Au(111) on Si-ended La2SiO5(010) (X1 oxyorthosilicate structure) | r2SCAN+rVV10 | spacing: 2.16 Å
Au(110)/Al2TiO5(011) interface, lattice match 2 | r2SCAN+rVV10 with HSE06 band edges (remark: this method failed a lab check: a barrier's change between two metals on one substrate) | electron barrier: 1.33 eV | hole barrier: 3.39 eV
Ag(111)/CoSb3(110) interface, lattice match 2 | r2SCAN+rVV10 with HSE06 band edges (remark: this method failed a lab check: a barrier's change between two metals on one substrate) | electron barrier: 0.723 eV | hole barrier: 0.0712 eV
Fe6TiGe6 (10-10) (No. 191) | r2SCAN | surface energy: 1.5 J/m2
1L PtSe2 in contact with NbN(100) | r2SCAN+rVV10 with HSE06 band edges (remark: this method failed a lab check: a barrier's change between two contacts, against spectra) | electron barrier: 0.629 eV | hole barrier: 1.11 eV
HgCdTe2(100) [zincblende (110)]/Mg2GeO4(110) interface | r2SCAN+rVV10 | work of separation: 0.842 J/m² | shortest distance across: 2.20 Å | interface dipole: 0.641 eV
Im-3m Nb(110) on Pnma CaSnO3(010), fit 4 | r2SCAN+rVV10 (remark: this method failed a lab check: work of separation) | work of separation: 3.86 J/m²
ZrSiO4(100)/Ag2GeS3(010) interface | r2SCAN+rVV10 | work of separation: 0.472 J/m² | shortest distance across: 1.90 Å | interface dipole: -0.418 eV